Computed values

Q: What does r2SCAN+rVV10 give for ZnMe2 adsorbed on α-quartz SiO2(0001) with 9.7 geminal silanols per nm² (coverage 0.70 per nm², intact)?
A: The adsorption-induced deformation energy of the surface is 0.02 eV, the adsorbate preparation energy is 0.01 eV, the adsorbate-surface interaction energy relative to the deformed fragments is -0.48 eV and the adsorption energy contribution from nonlocal vdW correlation is -0.23 eV.